Computed values

hydroxylated m-HfO2(001) with 7.6 bridging OH groups per nm², reaction O-H* + ZnEt2 → O-ZnEt* + C2H6 (first ligand exchange), 1.06 nm² cell by r²SCAN+rVV10 -> Bader net atomic charge on the reacting O atom, transition state -1.30 e, Bader net atomic charge on the reacting H atom, transition state 0.45 e, Bader net atomic charge on the reacting Zn atom, transition state 1.02 e, Bader net atomic charge on the reacting C atom, transition state -0.39 e
amorphous SiO2 with a methylated surface, used as a model of SiOCH, having 2.8 Si-CH3 and 1.4 OH per square nanometer, reaction O-H* + SiMe2(nBu)(NMe2) → O-SiMe2(nBu)* + HNMe2 (SiMe2(nBu)(NMe2) = butyl(dimethylamino)dimethylsilane), 1.45 nm² cell by r²SCAN+rVV10 (remark: one patch of a glass that a learned potential made; the slab may have a lower form) -> Bader net atomic charge of the reacting O at the saddle point -1.60 e, Bader net atomic charge of the reacting H at the saddle point 0.48 e, Bader net atomic charge of the reacting Si at the saddle point 2.96 e, Bader net atomic charge of the reacting N at the saddle point -1.33 e
amorphous Al2O3 (7.2 OH/nm²) after the reaction Ru(dmbd)(CO)3 → Ru(dmbd)(CO)2* + CO, reaction Ru(dmbd)(CO)2* + H2 → Ru(dmbd)(CO)2(H2) (which leaves the surface), 1.11 nm² cell by r²SCAN+rVV10 (remark: one patch of a glass that a learned potential made; the slab has a lower form) -> Bader net atomic charge of the reacting O at the saddle point -1.38 e, Bader net atomic charge of the reacting Ru at the saddle point 0.83 e